Calculated properties

| Formula | Symmetry | Case | Functional | Remark | Result |
|---|---|---|---|---|---|
| delta′-NbN | P63/mmc | dilute Si solute | r2SCAN | - | solution energy of Si on the N site 4.09 eV; ΔH_sol(Si on N site) at saturation 4.97 eV; volume change per Si atom substituting for N 12.0 Å3 |
| HgIn4Te3 | P2/c | (111)-oriented surface | r2SCAN+rVV10 | - | surface energy σ 0.41 J/m^2 |
| Fe3AlGe | R-3m | (10-11) surface | r2SCAN | - | electron work function 4.51 eV |
| Zr5Ge3 | P63/mcm | (0001)-oriented surface | r2SCAN | on the ZrGe side of (0001), next to Ge and Zr | r²SCAN co-adsorption energy of adjacent H2 fragments -1.54 eV |